Computed values

[DD-PBE0 on HSE06 geometries] AlN (aluminum nitride), boron–boron defect pair (B_Al–B_Al), charge -1, spin 1/2, about C1 symmetry, nucleus: Al with 4 N at 1.89 to 1.94 Å, 2.47 Å from the atom with the most spin (remark: this charge is never the stable one): ²⁷Al nuclear quadrupole coupling constant (NQCC) = -2.06 MHz, net unpaired spin inside the atomic Voronoi polyhedron = 0.073 electrons
[r2SCAN on HSE06 geometries] α-aluminum oxide, zirconium–hydrogen defect pair (Zr_Al–Hᵢ), charge -1, spin 1/2, about C1 symmetry, nucleus: Al with 6 O at 1.85 to 2.01 Å, 3.44 Å from the atom with the most spin: ²⁷Al nuclear quadrupole coupling constant (NQCC) = -5.41 MHz, net unpaired spin inside the atomic Voronoi polyhedron = 0.003 electrons